{"formula": "27R-carborundum", "case": "+1% uniaxial strain along [0001]", "xc": "Tersoff (force field)", "energy relative to the unstrained cell [meV/atom]": 1.692, "uniaxial stress, positive in tension [GPa]": 5.215}
{"formula": "zinc-blende aluminum monophosphide", "sg": "F-43m, cubic", "case": "+1% biaxial strain in the (110) plane, other dimensions held", "xc": "r2SCAN", "energy relative to the unstrained cell [meV/atom]": 2.763, "mean in-plane stress, positive in tension [GPa]": 2.137}
{"formula": "Hg6ZnS2Se5", "sg": "R3m, rhombohedral", "case": "+2.25% shear strain between [0001] and [1-100]", "xc": "Stillinger-Weber (force field)", "energy relative to the unstrained cell [meV/atom]": 0.755, "shear stress [GPa]": 0.404}
{"formula": "cotunnite hafnium(IV) oxide", "sg": "Pnma, orthorhombic", "case": "-3% uniaxial strain along [010], other dimensions held", "xc": "PET-OMat-S (machine-learned potential)", "energy relative to the unstrained cell [meV/atom]": 9.741, "uniaxial stress, positive in tension [GPa]": -11.02}
{"formula": "TiSnPtS6", "sg": "R3", "case": "-2.4% biaxial strain in the (0001) plane", "xc": "LDA", "energy relative to the unstrained cell [meV/atom]": 9.953, "mean in-plane stress, positive in tension [GPa]": -3.383}
{"formula": "ScAl3N4", "sg": "Amm2, orthorhombic", "case": "+1% biaxial strain in the (010) plane", "xc": "PET-MAD-S 1.6 (machine-learned potential)", "energy relative to the unstrained cell [meV/atom]": 2.624, "mean in-plane stress, positive in tension [GPa]": 3.661}
{"formula": "W2RuNi", "sg": "Pmm2, orthorhombic", "case": "-1% uniaxial strain along [001]", "xc": "PET-OMat-S (machine-learned potential)", "energy relative to the unstrained cell [meV/atom]": 1.301, "uniaxial stress, positive in tension [GPa]": -2.793}
{"formula": "lithium hexahydridoplatinate(IV) (Li2PtH6)", "sg": "Fm-3m, cubic", "case": "+2.4% biaxial strain in the (001) plane", "xc": "CHGNet 0.3.0 (machine-learned potential)", "energy relative to the unstrained cell [meV/atom]": 0.483, "mean in-plane stress, positive in tension [GPa]": 0.434}
{"formula": "KInO2", "sg": "P63/mmc", "case": "+2% biaxial strain in the (11-20) plane, other dimensions held", "xc": "N12", "energy relative to the unstrained cell [meV/atom]": 6.899, "mean in-plane stress, positive in tension [GPa]": 3.954}
{"formula": "Nb2V3Fe", "sg": "R-3m", "case": "+3% biaxial strain in the (0001) plane", "xc": "HSE06", "energy relative to the unstrained cell [meV/atom]": 22.12, "mean in-plane stress, positive in tension [GPa]": 8.107}
{"formula": "Pb5CdS5Se", "sg": "P3m1, trigonal", "case": "+2% uniaxial strain along [0001]", "xc": "r2SCAN", "energy relative to the unstrained cell [meV/atom]": 1.768, "uniaxial stress, positive in tension [GPa]": 1.072}
{"formula": "Na2MgZrSe4", "sg": "P2/m, monoclinic", "case": "-0.5% biaxial strain in the (010) plane", "xc": "r2SCAN", "energy relative to the unstrained cell [meV/atom]": 0.339, "mean in-plane stress, positive in tension [GPa]": -0.474}